DFT results

Calculations on a sheet of rhombohedral thallous oxide (R3̄m) (4L) with r²SCAN yield an ionization potential of 4.88 eV.